missing germanium atom near the interface of pseudomorphic Si0.75Ge0.25 on Si(001), 3.4 Å into the Si0.75Ge0.25 from interface 1, at a site bonded to 2 Ge + 2 Si / r²SCAN (remark: one site in one model; one charge is only metastable; includes a wider rearrangement of the stack; the same calculation in HSE06 missed its lab check) / (+2/0) charge transition level above the VBM of Si0.75Ge0.25: -0.30 eV / (+1/0) charge transition level above the VBM of Si0.75Ge0.25: -0.35 eV